PBEsol run on diffusion of the Ti vacancy along the metastable form of the coincidence interface of C54 TiSi2(001) with N-terminated wurtzite AlN(000-1), matched at 4:9 surface cells, rotated by 0.1°, AlN strained by 2.5% and 1.9%, with a the shortest axis and c the longest (remark: the same calculation in r2SCAN missed its lab check; an idealized interface; the clean interface may be only metastable) finished: E_segr vs the same defect in bulk TiSi2 (<0 = bound) = -2.39 eV
r²SCAN run on diffusion of the Si vacancy along the coincidence interface of C54 TiSi2(001) with Si-terminated 3C-SiC(111), matched at 3:7 surface cells, rotated by 10.7°, SiC strained by 1.6% and 1%, with a the shortest axis and c the longest (remark: this method missed its lab check; an idealized interface; may depend on the cell's width) finished: E_segr vs the same defect in bulk TiSi2 (<0 = bound) = -1.96 eV